crystal	case	functional	mean distance to the nearest neighbour [Å]	height between the outermost atoms [Å]	distance from a replaced site to the nearest atom of the rest of the film [Å]
La<sub>3</sub>Pt<sub>2</sub>Cu<sub>4</sub>	(001) slab, ~8 Å thick ({10-11} of the parent hexagonal lattice), outermost Cu replaced by Ag	GGA-PBEsol	2.707	6.723	2.721